Simulation summary

MACE-MPA-0 (machine-learned potential) gives the (010) surface plane of Cd2 Mn1 S3 [Imm2] (film thickness 12.1 Å) a surface formation energy of 0.36 J m-2.

PBE predicts that Hf2 Nb1 O8 Ti1 [I-4m2] (remark: doubtful) has an electronic DOS in a window of about ±0.4 eV centered on the Fermi energy of 0.323 states/eV per atom and a spin polarisation of the electronic states near the Fermi level of 92.49 %.

PBEsol predicts that O-site F (1-fold site) in grattarolaite (Fe3PO7) (1 of 21 replaced) (remark: not the ground state) has a M_tot per cell of 44 μ_B and a largest single-site spin moment (m_max) of 4.013 μ_B.

r2SCAN predicts that the (11-20) surface of ZrTiInN [P-6m2] (6.4 Å film) has an electronic DOS in a window of about ±0.2 eV centered on the Fermi energy of 0.562 states/eV per atom.

PBE gives the (111) surface plane of L12 Fe3Pd [Pm-3m] (film thickness 6.5 Å) an electronic DOS in a window of about ±0.2 eV centered on the Fermi energy of 1.340 states/eV per atom, a spin polarisation of the electronic states near the Fermi level of -74.15 % and a largest single-site spin moment (m_max) of 2.864 μ_B.

r2SCAN gives the (100) surface of SrCu2As2 [I4/mmm] (4.1 Å film) an electronic DOS in a window of about ±0.2 eV centered on the Fermi energy of 0.435 states/eV per atom.

RPBE+D3 predicts that the (0001) surface of SnO2 [P3221] (14.6 Å film) (remark: doubtful: it includes the strain energy of another functional's geometry) has a surface formation energy of 0.77 J m-2.

PBE predicts that the (100) surface of AuAl [P21/m] (12.8 Å film) has an electronic DOS in a window of about ±0.2 eV centered on the Fermi energy of 0.273 states/eV per atom.

PET-MAD-S 1.6+D3(BJ) (machine-learned potential) predicts that a neutral Te vacancy defect (site 1 of 6) in a sheet of Bi3 Sb1 Te6 (20-atom supercell, elemental reference states) has a defect formation enthalpy ΔHf of 1.53 eV.

PBEsol predicts that the (10-10) surface plane of Cl6 Li1 Rb2 Rh1 [P-3m1] (film thickness 11.9 Å) has an average nearest-neighbor distance ⟨dNN⟩ of 2.547 Å, a film thickness t from the outermost nuclear positions of 9.825 Å and a minimum interatomic distance of 2.342 Å.

PBEsol gives Co1 Se1 [P63/mmc] (remark: doubtful) a Fermi-surface average of vF of 3.239 10⁵ m/s.

LDA predicts that a sheet of CdSnI3Br [Cm] (1 layer) (remark: doubtful: it includes the strain energy of another functional's geometry) has a formation enthalpy of -0.85 eV atom⁻¹.